First-principles data

Calculations on the (Ca$_{Al}$–N$_{O}$) defect complex in corundum (Al$_{2}$O$_{3}$) (charge +1, spin 1/2, about C1 symmetry, nucleus: Ca with 5 O at 2.09 to 2.50 Å and 1 N at 2.40 Å, part of the defect, 2.4 Å from the atom with the most spin) with PBEsol on HSE06 geometries (remark: this charge is never the stable one; the isotropic part lacks core polarization) yield an isotropic ⁴³Ca hyperfine coupling a of 0.72 MHz and an anisotropic ⁴³Ca hyperfine constant b (A∥ = a + 2b) of -0.19 MHz.
Calculations on Ca on Ga's site next to Mg on Ga's site in wurtzite GaN in P63mc (charge 0, spin 1, about C1 symmetry, nucleus: Ca with 4 N at 2.19 to 2.27 Å, part of the defect, 2.23 Å from the atom with the most spin) with DD-PBE0 on HSE06 geometries (remark: the isotropic part lacks core polarization) yield an isotropic ⁴³Ca hyperfine coupling a of -15.3 MHz and an anisotropic ⁴³Ca hyperfine constant b (A∥ = a + 2b) of -3.00 MHz.
Calculations on the (Ca$_{Ga}$–In$_{Ga}$) defect complex in β-Ga$_{2}$O$_{3}$ (charge 0, spin 1/2, on the Ga site with 6 O at a mean 2.00 Å and the Ga site with 6 O at a mean 2.00 Å, about C1 symmetry, nucleus: Ca with 6 O at 2.14 to 2.32 Å, part of the defect, 2.32 Å from the atom with the most spin) with HSE06 hybrid DFT (remark: the isotropic part lacks core polarization) yield an isotropic ⁴³Ca hyperfine coupling a of 2.20 MHz and an anisotropic ⁴³Ca hyperfine constant b (A∥ = a + 2b) of -0.44 MHz.
Calculations on the Ca$_{i}$ defect in Si (charge 0, spin 1, about C3v symmetry, nucleus: Ca with 10 Si at 2.56 to 2.82 Å, part of the defect and with the most spin) with DD-PBE0 on HSE06 geometries (remark: probably depends on the cell's size; the isotropic part lacks core polarization) yield an isotropic ⁴³Ca hyperfine coupling a of -0.15 MHz and an anisotropic ⁴³Ca hyperfine constant b (A∥ = a + 2b) of 0.17 MHz.
Calculations on the (Ca$_{Al}$–Mg$_{Al}$) defect complex in AlN (aluminum nitride) (charge 0, spin 1, about Cs symmetry, nucleus: Ca with 4 N at 2.18 to 2.25 Å, part of the defect, 2.22 Å from the atom with the most spin) with DD-PBE0 on HSE06 geometries (remark: the ground state is unsure; the isotropic part lacks core polarization) yield an isotropic ⁴³Ca hyperfine coupling a of -22.4 MHz and an anisotropic ⁴³Ca hyperfine constant b (A∥ = a + 2b) of -3.51 MHz.
With PBEsol on HSE06 geometries, we obtain for Ca on Hf's site next to Ta on Hf's site in monoclinic HfO2 in P21/c (charge 0, spin 1/2, about C1 symmetry, nucleus: Ca with 7 O at 2.25 to 2.37 Å, part of the defect, 2.35 Å from the atom with the most spin) (remark: this charge is never the stable one; the isotropic part lacks core polarization) an isotropic ⁴³Ca hyperfine coupling a of -7.04 MHz and an anisotropic ⁴³Ca hyperfine constant b (A∥ = a + 2b) of -2.49 MHz.